Calculated properties

Crystal & Symmetry & Theory & net spin moment [Bohr magnetons per atom] \\
\hline
MgB$_{4}$ON$_{4}$ & No. 156 & r2SCAN meta-GGA & 0.00 \\